cubic Zn4SeS3 (space group P-43m, #215), Nb on the Zn site, an ordered alloy
functional: HSE06
nearest-neighbour Nb–S distance, charge state +3: 2.30 Å
off-center displacement of Nb (charge state +3): 0.02 Å
nearest-neighbour Nb–S distance, charge state +2: 2.35 Å
off-center displacement of Nb (charge state +2): 0.06 Å
nearest-neighbour Nb–S distance, charge state +1: 2.42 Å
off-center displacement of Nb (charge state +1): 0.05 Å